Crystal & Case & Method & Remark & lg of the substrate-to-substrate uptake rate ratio, W(110) divided by Si₃N₄, T = 250 °C & lg of the substrate-to-substrate uptake rate ratio, W(110) divided by Si₃N₄, T = 400 °C \\
\hline
bare W(110) versus amorphous Si3N4 with 4.3 NH2 and 4.3 NH per nm² & initial uptake of MoCl5 after the inhibitor 1-hexene (100 Pa; a layer with a one-molecule gap in each cell wherever it stays), precursor at 10 Pa & transition-state theory on optB88-vdW//r²SCAN+rVV10 (no better than guessing on published processes) & r2SCAN+rVV10 missed its lab check on sticking probabilities; first steps on ideal surfaces, not a film's selectivity; one patch of a glass that a learned potential made; the slab has a lower form; this approach missed its lab check on selectivity; uptake on Si3N4 may be too high; uptake on W(110) is rough & 0.0 & -0.1 \\